According to r2SCAN, BaNiSn3 (Pmn21) has a unscreened plasma energy of free electrons of 1.85 eV, a least unscreened plasma energy over polarisations of 1.51 eV, a lowest plasmon of 11.51 eV, a plasmonic quality −ε1/ε2 at 633 nm of 0.34, a sunlight absorbed by an opaque piece of 39 % and a daylight through a 10 nm film of 24 %. At the r2SCAN level, Ti3VCo4 (P4/mmm) shows a formation energy of -0.34 eV/atom. According to r2SCAN + spin-orbit coupling, NaAgCu₂Cl₄ (I-42m) has a valence split off energy of 0.10 eV, a valence spin splitting of 0.00 meV and a conduction spin splitting of 0.00 meV. At the r2SCAN+rVV10 level, Ba2YInS5 (Cmc21) shows a distance to the next valence band of 0.00 eV.